Computed values

HSE06 predicts that a beryllium substitutional on hafnium in HfZrO4 (P21) (alloy with an ordered atomic arrangement) (remark: this charge state isn't settled) has a distance from the Be atom to its nearest neighbour, O (charge 0) of 1.63 Å, a displacement of the Be atom from the lattice site (charge 0) of 0.82 Å, a distance from the Be atom to its nearest neighbour, O (charge -2) of 1.55 Å and a displacement of the Be atom from the lattice site (charge -2) of 1.05 Å.

HSE06 gives a beryllium substitutional on zinc in MgZnO2 (Pmc21) (alloy with an ordered atomic arrangement) (remark: this charge state isn't settled) a distance from the Be atom to its nearest neighbour, O (charge +2) of 1.58 Å, a displacement of the Be atom from the lattice site (charge +2) of 0.30 Å, a distance from the Be atom to its nearest neighbour, O (charge 0) of 1.70 Å and a displacement of the Be atom from the lattice site (charge 0) of 0.04 Å.

HSE06 predicts that Be on Ce's site in ceria (CeO2) (Fm-3m) has a distance from the Be atom to its nearest neighbour, O (charge -2) of 1.57 Å and a displacement of the Be atom from the lattice site (charge -2) of 1.25 Å.